[r2SCAN] Li1 O6 Ta1 Te1 in R3, T/K = 300: phonon thermal conductivity (κ_ph) = 14 W m⁻¹ K⁻¹, isotopically pure lattice thermal conductivity = 14 W m⁻¹ K⁻¹, lattice thermal conductivity at a crystallite size of 100 nm = 8.7 W m⁻¹ K⁻¹, lattice thermal diffusivity α_L = 5.1 mm²/s, isochoric heat capacity Cv = 2.68 MJ/(m³ K), anharmonic phonon line width in % of frequency (heat-capacity-weighted average) = 1.5
[r²SCAN+U] Ba1 Mn1 O8 Se2 in R-3, T/K = 600: κ_L,a = 1.2 W m⁻¹ K⁻¹, lattice contribution to the b-axis thermal conductivity = 1.2 W m⁻¹ K⁻¹, c-axis lattice thermal conductivity = 0.98 W m⁻¹ K⁻¹
[r²SCAN+rVV10] Ag1 Al1 Ba2 S4 in P21/c, T/K = 300: κ_L,a = 0.94 W m⁻¹ K⁻¹, lattice contribution to the b-axis thermal conductivity = 0.65 W m⁻¹ K⁻¹, c-axis lattice thermal conductivity = 0.87 W m⁻¹ K⁻¹
[r²SCAN+rVV10] Al1 Si1 Te3 in P-31m, T/K = 600: phonon thermal conductivity (κ_ph) = 2.3 W m⁻¹ K⁻¹, isotopically pure lattice thermal conductivity = 2.3 W m⁻¹ K⁻¹, lattice thermal conductivity at a crystallite size of 100 nm = 1.8 W m⁻¹ K⁻¹, lattice thermal diffusivity α_L = 1.6 mm²/s, isochoric heat capacity Cv = 1.39 MJ/(m³ K), anharmonic phonon line width in % of frequency (heat-capacity-weighted average) = 4.5
[r²SCAN+U] NiRhTaO6 in P42nm, at 300 K: phonon thermal conductivity (κ_ph) = 6.1 W m⁻¹ K⁻¹, isotopically pure lattice thermal conductivity = 6.1 W m⁻¹ K⁻¹, lattice thermal conductivity at a crystallite size of 100 nm = 3.7 W m⁻¹ K⁻¹, lattice thermal diffusivity α_L = 2.1 mm²/s, isochoric heat capacity Cv = 2.89 MJ/(m³ K), anharmonic phonon line width in % of frequency (heat-capacity-weighted average) = 2.1
[r2SCAN] Cr4 Ge1 Se8 in F-43m, T/K = 600 (remark: metallic, and in good metals electrons carry most of the heat; the lattice part leaves out scattering by electrons, so may be too high): phonon thermal conductivity (κ_ph) = 3.7 W m⁻¹ K⁻¹, isotopically pure lattice thermal conductivity = 3.7 W m⁻¹ K⁻¹, lattice thermal conductivity at a crystallite size of 100 nm = 2.2 W m⁻¹ K⁻¹, lattice thermal diffusivity α_L = 2.0 mm²/s, isochoric heat capacity Cv = 1.83 MJ/(m³ K), anharmonic phonon line width in % of frequency (heat-capacity-weighted average) = 2.1
[r²SCAN+rVV10] BaYAgSe2S in Cmcm, at 300 K: κ_L,a = 3.1 W m⁻¹ K⁻¹, lattice contribution to the b-axis thermal conductivity = 1.8 W m⁻¹ K⁻¹, c-axis lattice thermal conductivity = 2.6 W m⁻¹ K⁻¹
[r²SCAN+U] V2SiO4 in Fd-3m, at 600 K: phonon thermal conductivity (κ_ph) = 17 W m⁻¹ K⁻¹, isotopically pure lattice thermal conductivity = 17 W m⁻¹ K⁻¹, lattice thermal conductivity at a crystallite size of 100 nm = 11 W m⁻¹ K⁻¹, lattice thermal diffusivity α_L = 4.7 mm²/s, isochoric heat capacity Cv = 3.70 MJ/(m³ K), anharmonic phonon line width in % of frequency (heat-capacity-weighted average) = 1.7
[r2SCAN] Sb2 Sc1 Zr3 in I4mm, T/K = 600 (remark: metallic, and in good metals electrons carry most of the heat; the lattice part leaves out scattering by electrons, so may be too high): phonon thermal conductivity (κ_ph) = 5.1 W m⁻¹ K⁻¹, isotopically pure lattice thermal conductivity = 5.1 W m⁻¹ K⁻¹, lattice thermal conductivity at a crystallite size of 100 nm = 4.0 W m⁻¹ K⁻¹, lattice thermal diffusivity α_L = 2.8 mm²/s, isochoric heat capacity Cv = 1.79 MJ/(m³ K), anharmonic phonon line width in % of frequency (heat-capacity-weighted average) = 1.5
[r²SCAN+rVV10] Ba4Ga4SnSe12 in P-421c, at 300 K: phonon thermal conductivity (κ_ph) = 0.93 W m⁻¹ K⁻¹, isotopically pure lattice thermal conductivity = 0.94 W m⁻¹ K⁻¹, lattice thermal conductivity at a crystallite size of 100 nm = 0.75 W m⁻¹ K⁻¹, lattice thermal diffusivity α_L = 0.67 mm²/s, isochoric heat capacity Cv = 1.38 MJ/(m³ K), anharmonic phonon line width in % of frequency (heat-capacity-weighted average) = 1.6
[r2SCAN] Co1 N2 Sr2 in I4/mmm, T/K = 300: κ_L,a = 6.7 W m⁻¹ K⁻¹, lattice contribution to the b-axis thermal conductivity = 6.7 W m⁻¹ K⁻¹, c-axis lattice thermal conductivity = 9.8 W m⁻¹ K⁻¹
[r²SCAN+U] Ni6 O7 in P-1, T/K = 600: phonon thermal conductivity (κ_ph) = 4.7 W m⁻¹ K⁻¹, isotopically pure lattice thermal conductivity = 4.8 W m⁻¹ K⁻¹, lattice thermal conductivity at a crystallite size of 100 nm = 3.8 W m⁻¹ K⁻¹, lattice thermal diffusivity α_L = 1.2 mm²/s, isochoric heat capacity Cv = 4.07 MJ/(m³ K), anharmonic phonon line width in % of frequency (heat-capacity-weighted average) = 3.9
[r²SCAN+U] perovskite RbMnF3 in Pm-3m, at 300 K: phonon thermal conductivity (κ_ph) = 2.7 W m⁻¹ K⁻¹, isotopically pure lattice thermal conductivity = 2.7 W m⁻¹ K⁻¹, lattice thermal conductivity at a crystallite size of 100 nm = 2.4 W m⁻¹ K⁻¹, lattice thermal diffusivity α_L = 1.1 mm²/s, isochoric heat capacity Cv = 2.47 MJ/(m³ K), anharmonic phonon line width in % of frequency (heat-capacity-weighted average) = 5.0
[r²SCAN+U] Cr1 Cs1 O7 P2 in P21/c, T/K = 300: κ_L,a = 1.6 W m⁻¹ K⁻¹, lattice contribution to the b-axis thermal conductivity = 1.6 W m⁻¹ K⁻¹, c-axis lattice thermal conductivity = 1.8 W m⁻¹ K⁻¹
[r2SCAN] Cd3 P3 Pr1 in P63/mmc, T/K = 300: κ_L,a = 3.1 W m⁻¹ K⁻¹, lattice contribution to the b-axis thermal conductivity = 3.1 W m⁻¹ K⁻¹, c-axis lattice thermal conductivity = 0.94 W m⁻¹ K⁻¹
[r2SCAN] O6 Pd2 Sr3 in C2/c, T/K = 300: phonon thermal conductivity (κ_ph) = 5.0 W m⁻¹ K⁻¹, isotopically pure lattice thermal conductivity = 5.0 W m⁻¹ K⁻¹, lattice thermal conductivity at a crystallite size of 100 nm = 3.6 W m⁻¹ K⁻¹, lattice thermal diffusivity α_L = 2.1 mm²/s, isochoric heat capacity Cv = 2.41 MJ/(m³ K), anharmonic phonon line width in % of frequency (heat-capacity-weighted average) = 1.5
[r²SCAN+U] ferric titanate in Cmcm, T/K = 300: κ_L,a = 9.0 W m⁻¹ K⁻¹, lattice contribution to the b-axis thermal conductivity = 8.1 W m⁻¹ K⁻¹, c-axis lattice thermal conductivity = 11 W m⁻¹ K⁻¹
[r2SCAN] NaNbO3 in R3c, at 600 K: κ_L,a = 2.3 W m⁻¹ K⁻¹, lattice contribution to the b-axis thermal conductivity = 2.3 W m⁻¹ K⁻¹, c-axis lattice thermal conductivity = 2.3 W m⁻¹ K⁻¹
[r²SCAN+U] 8H-BaMnO3 in P63/mmc, at 300 K: κ_L,a = 3.7 W m⁻¹ K⁻¹, lattice contribution to the b-axis thermal conductivity = 3.7 W m⁻¹ K⁻¹, c-axis lattice thermal conductivity = 4.8 W m⁻¹ K⁻¹
[r²SCAN+U] Hg2 Mn3 O8 in C2/m, T/K = 600: κ_L,a = 2.4 W m⁻¹ K⁻¹, lattice contribution to the b-axis thermal conductivity = 2.7 W m⁻¹ K⁻¹, c-axis lattice thermal conductivity = 3.8 W m⁻¹ K⁻¹
[r²SCAN+U] O7 Si2 V2 in P-1, T/K = 300: κ_L,a = 7.4 W m⁻¹ K⁻¹, lattice contribution to the b-axis thermal conductivity = 7.3 W m⁻¹ K⁻¹, c-axis lattice thermal conductivity = 7.5 W m⁻¹ K⁻¹
[r²SCAN+rVV10] Ca2 Se3 Sr1 in P-3m1, T/K = 300: phonon thermal conductivity (κ_ph) = 9.2 W m⁻¹ K⁻¹, isotopically pure lattice thermal conductivity = 9.8 W m⁻¹ K⁻¹, lattice thermal conductivity at a crystallite size of 100 nm = 6.2 W m⁻¹ K⁻¹, lattice thermal diffusivity α_L = 6.3 mm²/s, isochoric heat capacity Cv = 1.46 MJ/(m³ K), anharmonic phonon line width in % of frequency (heat-capacity-weighted average) = 0.78
[r2SCAN] Hg1 S4 Zn3 in Pmn21, T/K = 300: κ_L,a = 4.6 W m⁻¹ K⁻¹, lattice contribution to the b-axis thermal conductivity = 3.7 W m⁻¹ K⁻¹, c-axis lattice thermal conductivity = 4.4 W m⁻¹ K⁻¹
[r2SCAN] Bi1 In1 Pd2 Zr2 in I-42d, T/K = 300: κ_L,a = 7.7 W m⁻¹ K⁻¹, lattice contribution to the b-axis thermal conductivity = 7.7 W m⁻¹ K⁻¹, c-axis lattice thermal conductivity = 7.4 W m⁻¹ K⁻¹
[r2SCAN] N2 O3 Zr3 in Cm, T/K = 600: κ_L,a = 4.4 W m⁻¹ K⁻¹, lattice contribution to the b-axis thermal conductivity = 6.0 W m⁻¹ K⁻¹, c-axis lattice thermal conductivity = 5.8 W m⁻¹ K⁻¹
[r²SCAN+rVV10] P1 Rh1 S4 in P-1, T/K = 600: phonon thermal conductivity (κ_ph) = 4.0 W m⁻¹ K⁻¹, isotopically pure lattice thermal conductivity = 4.0 W m⁻¹ K⁻¹, lattice thermal conductivity at a crystallite size of 100 nm = 3.0 W m⁻¹ K⁻¹, lattice thermal diffusivity α_L = 2.2 mm²/s, isochoric heat capacity Cv = 1.84 MJ/(m³ K), anharmonic phonon line width in % of frequency (heat-capacity-weighted average) = 2.6
[r2SCAN] stannite silver zinc tin sulfide, T/K = 300: phonon thermal conductivity (κ_ph) = 1.3 W m⁻¹ K⁻¹, isotopically pure lattice thermal conductivity = 1.3 W m⁻¹ K⁻¹, lattice thermal conductivity at a crystallite size of 100 nm = 1.1 W m⁻¹ K⁻¹, lattice thermal diffusivity α_L = 0.80 mm²/s, isochoric heat capacity Cv = 1.67 MJ/(m³ K), anharmonic phonon line width in % of frequency (heat-capacity-weighted average) = 4.0
[r2SCAN] CaGaIrO6 in P-31c, at 300 K: κ_L,a = 4.9 W m⁻¹ K⁻¹, lattice contribution to the b-axis thermal conductivity = 4.9 W m⁻¹ K⁻¹, c-axis lattice thermal conductivity = 2.9 W m⁻¹ K⁻¹
[r2SCAN] pabstite (BaSnSi3O9), T/K = 300: phonon thermal conductivity (κ_ph) = 3.4 W m⁻¹ K⁻¹, isotopically pure lattice thermal conductivity = 3.5 W m⁻¹ K⁻¹, lattice thermal conductivity at a crystallite size of 100 nm = 2.4 W m⁻¹ K⁻¹, lattice thermal diffusivity α_L = 1.7 mm²/s, isochoric heat capacity Cv = 1.96 MJ/(m³ K), anharmonic phonon line width in % of frequency (heat-capacity-weighted average) = 1.7
[r2SCAN] Ho2Cu(SO4)2(TeO3)2 in P-1, at 300 K: phonon thermal conductivity (κ_ph) = 2.2 W m⁻¹ K⁻¹, isotopically pure lattice thermal conductivity = 2.3 W m⁻¹ K⁻¹, lattice thermal conductivity at a crystallite size of 100 nm = 1.8 W m⁻¹ K⁻¹, lattice thermal diffusivity α_L = 1.0 mm²/s, isochoric heat capacity Cv = 2.23 MJ/(m³ K), anharmonic phonon line width in % of frequency (heat-capacity-weighted average) = 2.4
[r²SCAN+U] Mn2V3O8 in C2/m, at 300 K: phonon thermal conductivity (κ_ph) = 5.6 W m⁻¹ K⁻¹, isotopically pure lattice thermal conductivity = 5.6 W m⁻¹ K⁻¹, lattice thermal conductivity at a crystallite size of 100 nm = 4.0 W m⁻¹ K⁻¹, lattice thermal diffusivity α_L = 1.9 mm²/s, isochoric heat capacity Cv = 2.87 MJ/(m³ K), anharmonic phonon line width in % of frequency (heat-capacity-weighted average) = 3.3
[r2SCAN] La2 Mn1 N3 in Immm, T/K = 600: phonon thermal conductivity (κ_ph) = 4.8 W m⁻¹ K⁻¹, isotopically pure lattice thermal conductivity = 4.8 W m⁻¹ K⁻¹, lattice thermal conductivity at a crystallite size of 100 nm = 3.9 W m⁻¹ K⁻¹, lattice thermal diffusivity α_L = 1.9 mm²/s, isochoric heat capacity Cv = 2.59 MJ/(m³ K), anharmonic phonon line width in % of frequency (heat-capacity-weighted average) = 3.8